Simulation summary

crystal, space group, case, functional, result
ZrBi2, I4/mmm, -, G0W0@r2SCAN, G0W0 quasiparticle lifetime of electrons 2 eV above the Fermi level 7.1 fs; mean free path for inelastic scattering of 2 eV electrons at the G0W0 level 4.2 nm; mean free path for inelastic scattering of 5 eV electrons at the G0W0 level 1.1 nm; quasihole lifetime at 2 eV from one-shot GW 8.9 fs; inelastic mean free path (IMFP) of 2 eV holes from G₀W₀ 4.9 nm
rock-salt YS, Fm-3m, -, G0W0@r2SCAN, G0W0 quasiparticle lifetime of electrons 2 eV above the Fermi level 5.45 fs; mean free path for inelastic scattering of 2 eV electrons at the G0W0 level 4.5 nm; mean free path for inelastic scattering of 5 eV electrons at the G0W0 level 1.1 nm; quasihole lifetime at 2 eV from one-shot GW 2.8 fs; inelastic mean free path (IMFP) of 2 eV holes from G₀W₀ 1.7 nm
HfZr2N, P63/mmc, start: r²SCAN, G0W0@r2SCAN, G0W0 quasiparticle lifetime of electrons 2 eV above the Fermi level 4.1 fs; mean free path for inelastic scattering of 2 eV electrons at the G0W0 level 1.6 nm; quasihole lifetime at 2 eV from one-shot GW 2.1 fs; inelastic mean free path (IMFP) of 2 eV holes from G₀W₀ 0.53 nm; mean free path for inelastic scattering of 5 eV electrons at the G0W0 level 0.5 nm
Ti3Ag, P4/nmm, -, G0W0@r2SCAN, G0W0 quasiparticle lifetime of electrons 2 eV above the Fermi level 3.29 fs; mean free path for inelastic scattering of 2 eV electrons at the G0W0 level 0.9 nm; mean free path for inelastic scattering of 5 eV electrons at the G0W0 level 0.5 nm; quasihole lifetime at 2 eV from one-shot GW 2.3 fs; inelastic mean free path (IMFP) of 2 eV holes from G₀W₀ 0.8 nm
Sc3Pt2, P-3m1, -, G0W0@r2SCAN, G0W0 quasiparticle lifetime of electrons 2 eV above the Fermi level 4.8 fs; mean free path for inelastic scattering of 2 eV electrons at the G0W0 level 1.1 nm; mean free path for inelastic scattering of 5 eV electrons at the G0W0 level 0.3 nm; quasihole lifetime at 2 eV from one-shot GW 2.8 fs; inelastic mean free path (IMFP) of 2 eV holes from G₀W₀ 1.4 nm
hexagonal Ni2Si, -, -, G0W0@r2SCAN, G0W0 quasiparticle lifetime of electrons 2 eV above the Fermi level 8.5 fs; mean free path for inelastic scattering of 2 eV electrons at the G0W0 level 5.7 nm; mean free path for inelastic scattering of 5 eV electrons at the G0W0 level 2.2 nm; quasihole lifetime at 2 eV from one-shot GW 3.7 fs; inelastic mean free path (IMFP) of 2 eV holes from G₀W₀ 0.5 nm
AgSnTe2, P4/mmm, -, G0W0@r2SCAN, G0W0 quasiparticle lifetime of electrons 2 eV above the Fermi level 12.0 fs; mean free path for inelastic scattering of 2 eV electrons at the G0W0 level 15.0 nm; mean free path for inelastic scattering of 5 eV electrons at the G0W0 level 2.7 nm; quasihole lifetime at 2 eV from one-shot GW 4.0 fs; inelastic mean free path (IMFP) of 2 eV holes from G₀W₀ 3.3 nm
C40 TaSi2, -, -, G0W0@r2SCAN, G0W0 quasiparticle lifetime of electrons 2 eV above the Fermi level 16.4 fs; mean free path for inelastic scattering of 2 eV electrons at the G0W0 level 5.4 nm; mean free path for inelastic scattering of 5 eV electrons at the G0W0 level 1.3 nm; quasihole lifetime at 2 eV from one-shot GW 14.2 fs; inelastic mean free path (IMFP) of 2 eV holes from G₀W₀ 4.5 nm
LaRu2Al10, Cmcm, -, G0W0@r2SCAN, G0W0 quasiparticle lifetime of electrons 2 eV above the Fermi level 13.8 fs; mean free path for inelastic scattering of 2 eV electrons at the G0W0 level 3.6 nm; mean free path for inelastic scattering of 5 eV electrons at the G0W0 level 0.8 nm; quasihole lifetime at 2 eV from one-shot GW 9.6 fs; inelastic mean free path (IMFP) of 2 eV holes from G₀W₀ 2.11 nm
Mg2InN, P63/mmc, -, G0W0@r2SCAN, G0W0 quasiparticle lifetime of electrons 2 eV above the Fermi level 6.2 fs; mean free path for inelastic scattering of 2 eV electrons at the G0W0 level 9.2 nm; mean free path for inelastic scattering of 5 eV electrons at the G0W0 level 1.6 nm; quasihole lifetime at 2 eV from one-shot GW 6.0 fs; inelastic mean free path (IMFP) of 2 eV holes from G₀W₀ 2.7 nm
Sb2AsTe, R-3m, -, G0W0@r2SCAN, G0W0 quasiparticle lifetime of electrons 2 eV above the Fermi level 7.3 fs; mean free path for inelastic scattering of 2 eV electrons at the G0W0 level 10.2 nm; mean free path for inelastic scattering of 5 eV electrons at the G0W0 level 2.1 nm; quasihole lifetime at 2 eV from one-shot GW 9.6 fs; inelastic mean free path (IMFP) of 2 eV holes from G₀W₀ 11.6 nm
Y2Pt3Cu, P6_3/mmc, -, G0W0@r2SCAN, G0W0 quasiparticle lifetime of electrons 2 eV above the Fermi level 6.5 fs; mean free path for inelastic scattering of 2 eV electrons at the G0W0 level 1.3 nm; mean free path for inelastic scattering of 5 eV electrons at the G0W0 level 0.4 nm; quasihole lifetime at 2 eV from one-shot GW 9.1 fs; inelastic mean free path (IMFP) of 2 eV holes from G₀W₀ 1.7 nm